Simulation summary

compound  system  method  remark  result
adsorbate-free β-Si3N4(0001)  Cl atom (bonded to Ta, and to Si of the surface; Cl-Ta 2.45 Å, Cl-surface Si 2.24 Å; one of 2 alike) of intact adsorbed TaCl5, θ = 0.67 nm⁻²  r2SCAN on r2SCAN+rVV10 geometries  the surface is metastable, as it has a lower form; partly dissociated, with a bond stretched by over 18%  Bader charge of Cl (ground state) -0.64 e; Bader charge of Cl (with the core hole, counting its charge) -0.01 e; adsorbate's gain of Bader electrons with the core hole (which overstates the charge transfer) 0.29; range of the initial-state Cl 2p3/2 shifts over the like atoms (highest less lowest) 0.20 eV
pristine monoclinic HfO2(001)  Cl atom (bonded to B) of intact adsorbed BCl3, θ = 0.95 nm⁻²  r2SCAN on r2SCAN+rVV10 geometries  the surface is metastable, as it has a lower form; at best metastable, as a reacted form is lower; a bond of the surface opens  Bader charge of Cl (ground state) -0.70 e; Bader charge of Cl (with the core hole, counting its charge) 0.06 e; adsorbate's gain of Bader electrons with the core hole (which overstates the charge transfer) 0.17